First-principles data

Compound  Symmetry  Case  Theory  Remark  Result
InGaZnO$_4$  P2/m  vanadium-on-Ga substitution, Ga and Zn ordered in rows, charge 0, spin 1, about Cs symmetry, nucleus: In with 6 O at 2.15 to 2.21 Å, 3.63 Å from the atom with the most spin, mean of 2 alike  r2SCAN on HSE06 geometries  the isotropic part lacks core polarization  Fermi contact hyperfine parameter a of ¹¹⁵In 44.7 MHz; b(¹¹⁵In) (A∥ = a + 2b) 1.05 MHz
amorphous In-Ga-Zn oxide (In:Ga:Zn = 1:4:1)  -  Zn atom (neighbours O at 1.92, 1.92, 1.97 and 1.99 Å; nearest metal Ga at 3.10 Å; 3.15 Å from the defect) at interstitial H (charge +1; as a hydroxyl; nearest metals Ga at 2.3 Å, In at 2.8 Å, Ga at 3.0 Å, Zn at 3.1 Å and Ga at 3.2 Å)  LAK ΔSCF on r2SCAN geometries  not checked against measurements; a learned potential made the glass; includes a lasting rearrangement of the glass; without the cell's charged background, about 0.2 eV higher per unit of positive charge  XPS chemical shift ΔE$_b$ of the Zn 2p level relative to its mean in the defect-free film -0.30 eV
hydroxylated m-HfO$_2$(001) at a bridging OH coverage of 7.6 nm⁻²  -  surface O atom (bonded to H and 2 Hf, and to Mg of the adsorbate; 0.2 Å above the adsorbate-free surface's top heavy atom) beside the adsorbed product of the step O-H* + MgCp2 → O-Mg(C5H5)* + CpH, adsorbed at a surface density of 0.95 × 10¹⁴ per cm²  r2SCAN on r2SCAN+rVV10 geometries  the product may have lower forms  O Bader charge (ground state) -1.42 e; Bader charge of O with the core hole (hole charge included) -0.88 e
diffusion of the interstitial H along the Σ9 (221)[1-10] symmetric tilt grain boundary in CsCl-type RuAl  -  -  r²SCAN  not checked against measurements  E$_{segr}$ vs the same defect in bulk RuAl (<0 = bound) -0.44 eV
quartz (SiO$_2$)  P3$_2$21  Cu–Hf complex (Cu$_{i}$–Hf$_{Si}$), charge 0, spin 1/2, about C1 symmetry, nucleus: Cu with 2 O at 2.14 to 2.17 Å and 1 Hf at 2.61 Å, part of the defect and with the most spin  HSE06  transition-metal guests' couplings missed their lab check; this charge is never the stable one; the orbital term is left out, and may be large  dipolar ⁶³Cu hyperfine coupling A$_{dip}$ (A∥ = A$_{iso}$ + 2A_dip) 26.6 MHz
wurtzite ZnO(10$\bar{1}$0) hydroxylated to 3.0 terminal and 3.0 bridging OH plus 3.0 adsorbed H$_2$O per nm²  -  C atom (in C2H6In; bonded to 3 H and In; one of 2 alike) of the adsorbed product of the step O-H* + InMe3 → O-InMe2* + CH4, adsorbed at a surface density of 0.75 × 10¹⁴ per cm²  r2SCAN ΔSCF on r2SCAN+rVV10 geometries  not checked against measurements; the product may have lower forms  C 1s binding energy shift with respect to C bound to 3 H and one In in gaseous trimethylindium -0.69 eV; ground-state (initial-state) contribution to the C 1s binding-energy shift relative to C bonded to 3 H and In in gaseous InMe3 0.23 eV; final-state (screening) part of the C 1s shift relative to C bonded to 3 H and In in gaseous InMe3 -0.92 eV
interstitial oxygen near the interface between amorphous HfO$_2$ and the underlying amorphous In$_2$O$_3$  -  on the a-HfO$_2$ side, 3.1 Å from interface 1, bonds to Hf: 3 at charge 0, 3 at charge -2  HISS  one site in one model; a metastable level in HSE06; includes a wider rearrangement of the stack; the defect moves or rebonds away from this site; not converged with the cell's size; its depth differs with its charge; the same calculation in HSE06 missed its lab check  trap energy E$_T$ − E$_V$ for the 0/-1 transition, with respect to the a-In$_2$O$_3$ valence band 2.81 eV; trap energy E$_T$ − E$_V$ for the -1/-2 transition, with respect to the a-In$_2$O$_3$ valence band 1.03 eV
shorted FeCAP made of (001)-oriented Pca21 Hf$_{0.5}$Zr$_{0.5}$O$_2$ and (111)-oriented, titanium-terminated TiN electrodes  -  8 cation planes thick, ordered alloy, rock-salt TiN strained to fit the film, abrupt single-domain model, polarization counted from cubic fluorite, with La in place of all the outermost cations and 1/2 O removed for each outermost cation at its top interface, polarized toward the top interface, planes counted from the interface that the polarization points away from  r2SCAN+rVV10  not checked against measurements  mean Bader charge per cation in cation plane 7 2.64 e; mean Bader charge per cation in cation plane 8 1.70 e
Ga-Zn-O in the amorphous phase (Ga:Zn at. ratio 1:1)  -  Ga atom (bonded to 4 O; 3.61 Å from the defect) at an O vacancy (charge +2; the missing O was bonded to 2 Ga and 1 Zn; nearest metals Ga at 2.0 Å, Ga at 2.1 Å, Zn at 2.5 Å, Ga at 3.3 Å and Ga at 3.4 Å)  r²SCAN  not checked against measurements; a learned potential made the glass; without the cell's charged background, about 0.2 eV higher per unit of positive charge; with the core hole its sign may differ  initial-state ΔBE(Ga 1s) vs. the Ga mean in the defect-free film 0.04 eV; initial-state Ga 1s core-level binding energy shift relative to the same atom in the defect-free structure 0.09 eV
ZrO$_2$($\bar{1}$11) (monoclinic, clean surface)  -  surface Zr atom (bonded to 6 O, and to F of the adsorbate; 1.1 Å below the adsorbate-free surface's top heavy atom) beside intact adsorbed CHF3, adsorbed at a surface density of 0.75 × 10¹⁴ per cm²  r2SCAN+rVV10  -  smallest bonded Zr–O distance 2.03 Å; max. Zr-O bond distance 2.26 Å; interatomic distance of the Zr-F bond (substrate to adsorbate) 2.54 Å
O vacancy near the Al$_2$O$_3$/Ga-terminated GaAs(001) interface  -  0.1 Å into the amorphous Al2O3 from interface 1, the upper cation-terminated (001) face of GaAs against Al2O3  r²SCAN  one site in one model; one charge is only metastable; the glass itself may hold the carrier; includes a wider rearrangement of the stack; the same calculation in HSE06 missed its lab check  trap energy E$_T$ − E$_V$ for the 0/-1 transition, with respect to the GaAs valence band 1.64 eV; trap energy E$_T$ − E$_V$ for the 0/-2 transition, with respect to the GaAs valence band 1.42 eV
amorphous indium hafnium oxide (In:Hf = 5:1 in atomic ratio) with interstitial hydrogen  -  E$_F$ at CBM, ½H$_2$ as reference state, 155-atom structure no. 5  HISS  a learned potential made the glass; not checked against measurements  E$_f$ at the most stable site (q = +1) -0.78 eV; defect formation energy at the lowest-energy site (q = -1, only the hydride counted for q = -1) 0.23 eV; formation energy of a hydroxyl with two nearby trapped electrons at the most stable site in charge state -1 -0.08 eV
a free-standing (101) film of 6 cation layers cut from anatase (I41/amd) TiO2  -  2×1 cell, bare, doped with 2 Lu for Ti and 1 O vacancy per 39 Å² cell, dopants in the outermost cation layer  r2SCAN+rVV10  this method missed its lab check  segregation energy of Lu from the film's middle, negative if favorable -0.230 eV per Lu
elementary step CH$_3$CH$_2$I* → CH$_2$CH$_2$I* + H* on PF$_3$-covered Mo(110) with 3.6 preadsorbed PF$_3$ per nm²  -  surface cell area 1.12 nm²  optB88-vdW//rev-vdW-DF2  the same calculation in rev-vdW-DF2 missed its lab check on clean surfaces' barriers; any barrier to entering the layer is left out; the saddle is mainly another motion than the bond's breaking; further bonds break past the saddle  E$_{TS}$ relative to the gas-phase reactant -1.54 eV
hydroxylated α-Al2O3(0001), with 15.3 bridging OH per nm²  -  band of the Hf-O stretch of O bonded to two Al and Hf (mixed with the Al-O stretch of O bonded to two Al and Hf; one mode per cell) at the reacting site after the step O-H* + HfCl4 → O-HfCl3* + HCl, 1.4 nm² cell  r2SCAN+rVV10  such values missed their lab check in r2SCAN+rVV10; the product may have lower forms  ν̃_harm 763 cm-1; harmonic wavenumber ν̃ of the deuterated analogue (D instead of H) 759 cm-1
the aqueous cleavage of the Si-Si bond of SiH2(SiH3)-SiH3 (a cluster model of silicon) by HF2⁻  -  4 further explicit waters, etchant at 1 mol/L, associative path  ωB97M-V/SMD//B3LYP-D4  this method missed its lab check  gas-phase electronic contribution to the activation free energy at 25 °C 30.4 kJ/mol; implicit solvation term in ΔG‡ (25 °C) 30.5 kJ/mol; zero-point energy contribution to the Gibbs free energy of activation at 25 °C -5.0 kJ/mol; thermal contribution to the activation enthalpy (excluding zero-point energy) at 25 °C 1.7 kJ/mol; entropic component of the activation free energy (−TΔS, 25 °C) 47.0 kJ/mol